Cu$_2$O (space group Cmcm, No. 63), O 1s core level
functional: HSE06
E$_B$ referred to the valence-band maximum (VBM): 529.39 eV

Rb$_4$SnO$_4$ (space group P$\bar{1}$, No. 2), negative charge carriers (e⁻)
functional: HSE06 + SOC
Seebeck coefficient (1e+18 cm⁻³ doping, 900 K): -524 uV/K
Seebeck coefficient (1e+19 cm⁻³ doping, 900 K): -328 uV/K
Seebeck coefficient (1e+20 cm⁻³ doping, 900 K): -148 uV/K

Bi$_2$NiZrO$_6$ (space group P2$_1$/c, No. 14)
functional: r²SCAN+U
maximum phonon frequency: 644 cm-1
average phonon frequency: 277 cm-1
θ$_D$ (from mean phonon frequency): 532 K
maximum phonon gap: 37 cm-1
zero-point vibrational energy (ZPVE): 51.6 meV/atom
heat capacity per unit mass at constant volume and 298 K: 0.315 kJ/(kg K)

HfZrC2 (space group P4/mmm)
functional: r2SCAN
maximum phonon energy: 86 meV

La3NiAlS7 (space group P63)
functional: r²SCAN and HSE06
optical dielectric constant: 6.13
phonon contribution to the static permittivity: 9.99
refractive index: 2.48
birefringence magnitude: 0.018
below-gap reflectance: 0.180
α$_{el}$: 41.1 Å³ per formula unit

Sr$_2$Ti$_3$O$_8$ (space group C2/m, No. 12), negative charge carriers (e⁻)
functional: r²SCAN + SOC
Seebeck coefficient (1e+18 cm⁻³ doping, 900 K): -816 uV/K
Seebeck coefficient (1e+19 cm⁻³ doping, 900 K): -618 uV/K
Seebeck coefficient (1e+20 cm⁻³ doping, 900 K): -419 uV/K
Seebeck coefficient (1e+21 cm⁻³ doping, 900 K): -222 uV/K

Rb$_4$MnBr$_6$ (space group R$\bar{3}$c, No. 167), for T = 300 K
functional: r²SCAN+U+rVV10
median phonon mean free path for heat conduction: 6.9 nm
thermal-conductivity-weighted median phonon group velocity: 1.4 km/s
κ-weighted median phonon relaxation time: 4.3 ps

Ag$_2$TeO$_4$ (space group C2/m, No. 12), for T = 600 K
functional: r2SCAN
a-axis lattice thermal conductivity of a single 100 nm grain: 1.5 W/m·K
intragranular κ$_{lat}$ along the b axis (grain size 100 nm): 3.5 W/m·K
κ$_L$ along c in a single 100 nm grain: 1.0 W/m·K

La$_2$Ti$_2$O$_7$ (space group P2$_1$, No. 4), negative charge carriers (e⁻)
functional: HSE06 + SOC
Seebeck coefficient (1e+18 cm⁻³ doping, 600 K): -660 uV/K
Seebeck coefficient (1e+19 cm⁻³ doping, 600 K): -462 uV/K
Seebeck coefficient (1e+20 cm⁻³ doping, 600 K): -267 uV/K
Seebeck coefficient (1e+21 cm⁻³ doping, 600 K): -106 uV/K

scheelite-type CsO4Ru
functional: r2SCAN
remark: has imaginary modes; may be too low, without LO-TO splitting
maximum phonon frequency: 927 cm-1

NiMnSe$_2$ (space group P$\bar{3}$m1, No. 164), for T = 600 K
functional: r2SCAN
median phonon mean free path for heat conduction: 3.4 nm
thermal-conductivity-weighted median phonon group velocity: 2.3 km/s
κ-weighted median phonon relaxation time: 1.5 ps

Al1 Mn1 S7 Sm3 (space group P63, hexagonal), T/K = 600
functional: r2SCAN
upper cut-off frequency enclosing 50% of the integrated spectral thermal conductivity κ(ω): 36 cm-1
upper cut-off frequency enclosing 90% of the integrated spectral thermal conductivity κ(ω): 75 cm-1

Ga2Pd2Sm (space group I4/mmm, tetragonal)
functional: r2SCAN
total e–ph coupling constant: 0.58
partial λ of the lowest three phonon branches relative to λ$_{tot}$: 46 %
superconducting transition temperature neglecting 4f magnetic moments: 1.3 K
anisotropic-gap critical temperature with the 4f electrons treated as non-magnetic: 1.4 K
superconducting transition temperature from the McMillan equation without 4f moments: 1.6 K
critical temperature T$_c$ from the Allen–Dynes formula with the 4f electrons treated as nonmagnetic: 1.6 K

matlockite-type SrBrF (space group P4/nmm), electrons
functional: HSE06 + SOC
Seebeck coefficient (1e+18 cm⁻³ doping, 600 K): -526 uV/K
Seebeck coefficient (1e+19 cm⁻³ doping, 600 K): -331 uV/K
Seebeck coefficient (1e+20 cm⁻³ doping, 600 K): -154 uV/K

BaAl2Te4 (space group Cccm)
functional: r²SCAN + SOC
intrinsic conductivity normalised by the relaxation time τ at 900 K: 0.00010 ×10¹⁸ per Ω m s

Sr$_2$GaSiP (space group P2$_1$/m, No. 11), for T = 600 K
functional: r²SCAN+rVV10
phononic part of the thermal conductivity: 1.5 W/m·K
phonon thermal conductivity of the isotopically pure crystal: 1.5 W/m·K
phonon thermal conductivity κ$_{ph}$ in grains of size 100 nm: 1.2 W/m·K
phonon thermal diffusivity: 1.0 mm²/s
isochoric volumetric heat capacity: 1.47 MJ/(m³ K)
anharmonic phonon linewidth as a percentage of phonon frequency (weighted by heat capacity): 3.4